Crystal & Case & Method & Remark & Result \\
\hline
the reaction CH3NHC* → CH2NHC* + H* on Si-terminated CoSi2(111) & - & optB88-vdW//rev-vdW-DF2 & the same calculation in rev-vdW-DF2 missed its lab check & activation barrier from the adsorbed reactant 1.69 eV \\
P21/c HfO$_2$ co-doped with 6.25% Sc on the cation sublattice and 3.12% F on the anion sublattice & stress-free, Hf$_{30}$Sc$_2$O$_{62}$F$_2$ SQS supercell, one configuration & r2SCAN+rVV10 & not checked against measurements & shortest edge of the pseudocubic cell 5.097 Å; middle edge of the pseudocubic cell 5.175 Å; longest edge of the pseudocubic cell 5.268 Å \\